[hybrid DFT (HSE06)] gallium(III) nitride (GaN), complex formed by a zinc-on-gallium substitution and a lithium-on-gallium substitution, N↑ − N↓ equivalent to 1 μB at q = 0 and 2 μB at q = -1, higher-lying local minimum at q = -1 (remark: such values missed their lab check): relaxation energy in charge state 0, from the equilibrium geometry of charge state -1 = 0.99 eV, HR factor, q = 0, starting at the q = -1 geometry = 35, effective vibrational quantum ħΩ at charge 0 along the generalized coordinate Q between charge states 0 and -1 = 26 meV, effective vibrational quantum ħΩ at charge -1 along the generalized coordinate Q between charge states 0 and -1 = 28 meV, PL FWHM (0 K, hole capture, initial charge -1) = 0.43 eV
[DD-r2SCAN] silicon (Si), complex formed by a nickel interstitial and a substitutional selenium atom, net magnetization 1 μB (q = +1), 0 μB (q = 0) (remark: such values missed their lab check): relaxation energy in charge state +1, from the equilibrium geometry of charge state 0 = 0.05 eV, HR factor, q = +1, starting at the q = 0 geometry = 3.1, effective vibrational quantum ħΩ at charge +1 along the generalized coordinate Q between charge states +1 and 0 = 16 meV, relaxation energy in charge state 0, from the equilibrium geometry of charge state +1 = 0.04 eV, HR factor, q = 0, starting at the q = +1 geometry = 3.3, effective vibrational quantum ħΩ at charge 0 along the generalized coordinate Q between charge states +1 and 0 = 13 meV